Calculated properties

Ni₆Pt₄Co₃Fe (Pm, no. 6) by r²SCAN → magnetic moment 1.02 μB/atom
RuK₂Br₆ (C2/m, no. 12), (001) surface plane, 11.8 Å thick film by r2SCAN+D3(BJ) → magnetic moment 0.22 μB/atom
Cu3Au-type Pd₃Mn, (111) surface plane, 11.1 Å thick film by PBEsol → magnetic moment 1.15 μB/atom
Ru₂BaO₈ (C2/m, no. 12), (110) surface plane, 14.1 Å thick film by LDA → magnetic moment 0.17 μB/atom
MgY2CoO6 (R-3) by r²SCAN → magnetic moment 0.10 μB/atom
AlPtRhMn (F4̄3m, no. 216), (110) surface plane, 4.3 Å thick film by WC → magnetic moment 1.12 μB/atom
Pt₂Fe, film with its surfaces parallel to the (101̄0) planes, roughly 13 Å in thickness, outermost Fe sites occupied by Cr by HISS → magnetic moment 1.42 μB/atom
Mn₂Ca₂P₂N (C2/m, no. 12), (010) surface plane, 7.4 Å thick film by PBEsol → magnetic moment 0.24 μB/atom
FeN₂ (Pnnm, no. 58), (010) surface plane, 4.6 Å thick film by r2SCAN+SOC → magnetic moment 0.54 μB/atom
Al₄CoIr₅ (P4/mmm, no. 123), (110) surface plane, 4.2 Å thick film by HSE06 → magnetic moment 0.32 μB/atom
PtNi₃Fe₄ (I4/mmm, no. 139) by PBEsol → magnetic moment 1.60 μB/atom
GaZnFe₄ (C2/m, no. 12), (010) surface plane, 8.1 Å thick film by PBEsol → magnetic moment 1.55 μB/atom
SnV₂TaS₈ (P2/m, no. 10) by HSE06+D3(BJ) → magnetic moment 0.25 μB/atom
AlRuSrO₆ (P312, no. 149), (112̄0) surface plane, 10.0 Å thick film by HSEsol → magnetic moment 0.11 μB/atom
Ni₄PdCo (P3m1, no. 156), (112̄0) surface plane, 7.6 Å thick film by HSEsol (remark: doubtful: the run may have ended in a false, metastable or unconverged electronic or spin state) → magnetic moment 0.97 μB/atom
NbHf₂TiO₈ (Cmmm, no. 65), (100) surface plane, 10.1 Å thick film by optB88-vdW → magnetic moment 0.08 μB/atom
Al₂Au₂Dy (P4/nmm, no. 129) by LDA → magnetic moment 0.93 μB/atom
InAu₂Tm₂ (P4/mbm, no. 127) by SCAN+rVV10 → magnetic moment 0.67 μB/atom
VMg₅O₆ (C2/m, no. 12), (010) surface plane, 13.4 Å thick film by LDA+U (remark: doubtful) → magnetic moment 0.22 μB/atom
Fe₂Yb (P6₃/mmc, no. 194) by r²SCAN (remark: 4f moments left out) → magnetic moment 1.45 μB/atom
NiUSr₂O₆ (Fm3̄m, no. 225) by TM → magnetic moment 0.20 μB/atom
Sn₄MnTe₅ (I4, no. 79) by r2SCAN0 → magnetic moment 0.50 μB/atom
Tb₃TlRb₂S₆ (C2/m, no. 12) by HISS → magnetic moment 1.50 μB/atom
Pt4AgCu5, (101) film, about 8 Å thick ({501} on the underlying tetragonal axes), with Ru for the outermost Cu by HSE06 → magnetic moment 0.14 μB/atom